| Compound | Space group | Case | Theory | Remark | Result |
|---|---|---|---|---|---|
| Mg₇In₂ | P3̄1m | neutral Mg_{In} defect, 27-atom cell | r2SCAN-L | - | density of states within about 0.4 eV of the Fermi level 0.395 states/eV per atom |
| LiNi₂Cu₉ | P3̄m1 | - | WC | - | density of states within about 0.4 eV of the Fermi level 0.434 states/eV per atom; energy of mixing from LiCu3 and NiCu3 in the Pm-3m structure -20.36 meV/atom |
| NiCr₂TiO₆ | R3 | Zr_{Ti} defect, 1 in 4 | hybrid DFT (HSE06) | - | computed widest gap near the Fermi level 3.889 eV; computed gap between filled and empty levels 3.889 eV; net spin moment of the cell 16 μB; largest spin moment on one atom 2.631 μB |
| MgHg4Te5 | Cm | In substituting for Hg (site 3 of 4), 1 in 12 | r2SCAN+SOC | doubtful: it includes the strain energy of another functional's geometry | substitution energy -0.08 eV |
| HfNbMn₂ | P4/mmm | (110) slab, 6.5 Å film | DFT (PBEsol) | - | density of states within about 0.2 eV of the Fermi level 1.089 states/eV per atom; spin polarisation near the Fermi level -44.27 %; largest spin moment on one atom 1.946 μB |
| Rh5Pt4 | I4/mmm | (001) surface, 5.8 Å film | hybrid DFT (HSE06) | doubtful: it includes the strain energy of another functional's geometry | surface energy 2.30 J/m2 |
| CdZn₄S₂Te₃ | Cm | (010) slab, 8.3 Å film | r2SCAN+D3(BJ)-ATM | - | surface energy 0.43 J/m2 |
| CaScBi₂ | R3̄m | - | SevenNet-l3i5 (machine-learned potential) | - | elastic constant C44 22.59 GPa; Poisson's ratio (Hill average) 0.374; longitudinal speed of sound in a polycrystal 2.781 km/s; transverse speed of sound in a polycrystal 1.249 km/s; elastic Debye temperature 133.5 K |
| BaAuO2 | R-3m | (10-10) surface, 10.9 Å film | DFT (PBEsol) | - | surface energy 0.58 J/m2 |
| Cs2PbF2Cl2 | I4/mmm | (100) surface, 7.3 Å film | DFT (LDA) | - | ionization potential 5.37 eV |
| BaRuPtO₆ | P312 | - | DFT (r2SCAN) | - | formation energy -1.40 eV/atom |
| CaMg₂N₂ | P3̄m1 | Si_{N} defect, 1 in 12 | DFT (PBEsol) | - | net spin moment of the cell 1.001 μB; largest spin moment on one atom 0.191 μB |
| TiZr₂TaSe₈ | P2/m | - | HSE06+D3(BJ) | - | computed band gap 0.00 eV |
| Ta7Mo | I4/mmm | (100) surface, 9.2 Å film | DFT (r2SCAN) | - | surface energy 2.59 J/m2 |
| Mg12In3Bi | P4/mmm | - | DFT (PBEsol) | doubtful | density of states within about 0.4 eV of the Fermi level 0.383 states/eV per atom |
| Rb₄AuBr₃ | Cmmm | neutral Va_{Br} defect (site 2 of 2), 32-atom cell, from the pure elements | hybrid DFT (HSE06) | doubtful: it includes the strain energy of another functional's geometry | formation energy 4.17 eV |
| Cd₃Zn₂Te₄Se | Cm | - | hybrid DFT (HSE06) | - | volume 31.3 Å³/atom |
| IrCu₂ | P3̄m1 | - | DFT (r2SCAN) | - | formation energy 0.05 eV/atom |
| AlSeAt | C2/m | neutral Atᵢ defect, 36-atom cell | MS-B86bl | - | computed widest gap near the Fermi level 0.596 eV; computed gap between filled and empty levels 0.289 eV |
| LaCu₄Al₈ | C2/m | Zn_{Al} defect (14-fold site), 1 in 16 | DFT (r2SCAN) | - | lattice constant a 10.22 Å; lattice constant b 8.843 Å; lattice constant c 5.138 Å; mean distance from the doped site to its 14 nearest neighbours 2.886 Å; change in volume per atom -0.283 % |
| ZrIrPdAl | F-43m | (110) surface, 4.5 Å film | r2SCAN+rVV10 | - | work function 3.97 eV |
| TiTaW4 | Cmmm | (100) surface, 8.9 Å film | hybrid DFT (HSE06) | doubtful | density of states within about 0.2 eV of the Fermi level 0.532 states/eV per atom |
| Pt₅GaBi | P4/mmm | As_{Bi} defect, 1 in 4 | DFT (PBEsol) | - | density of states within about 0.4 eV of the Fermi level 0.372 states/eV per atom |
| Au₅Zn₂Al₂ | C2/m | (010) slab, 8.7 Å film | GAM | doubtful: it includes the strain energy of another functional's geometry | surface energy 0.76 J/m2 |
| ScTaO₄ | Pmn2₁ | (010) slab, 12.6 Å film | mTASK | - | electron affinity 1.77 eV |
| Pd₃Ag₁₃ | Amm2 | - | BEEF-vdW | - | density of states within about 0.4 eV of the Fermi level 0.257 states/eV per atom |
| AgCu₃ | Imma | (001) slab, 7.4 Å film | mBEEF | doubtful: it includes the strain energy of another functional's geometry | surface energy 0.89 J/m2 |
| La₄Y₂O₉ | Cm | neutral Va_{La} defect (site 1 of 4), 30-atom cell, from the pure elements | hybrid DFT (HSE06) | - | formation energy 13.28 eV |
| kawazulite (Bi₂Te₂Se) | - | O_{Se} defect, 1 in 7 | HSE06+D3(BJ) | - | substitution energy 0.10 eV |
| ordered Cd₀.₂₅Zn₀.₇₅O | P2₁ | As_{O} defect (site 1 of 4), 1 in 16 | DFT (LDA) | doubtful: it includes the strain energy of another functional's geometry | substitution energy 5.72 eV |
| BaSrCrO₄ | P2₁/m | - | r2SCAN+rVV10 | - | electron effective mass 1.34 m_e |
| Sc₂Ir | Fd3̄m | Ru_{Ir} defect, 1 in 8 | DFT (r2SCAN) | - | substitution energy 1.24 eV |